Computed values

PBEsol+DMFT at 600 K with a fixed double counting predicts that Nb1 O1 Sc3 (Pm-3m) has a magnetic ions' share of the states at the poorer edge of the gap by DMFT, taken as 0 if there is no gap or a wide band sets it of 0.00 %.

r²SCAN+DMFT at 600 K gives La3V4O12 (P42/mmc) (double counting: following, bands: r2scan, kelvin: 600) a magnetic ions' share of the states at the poorer edge of the gap by DMFT, taken as 0 if there is no gap or a wide band sets it of 0.00 %.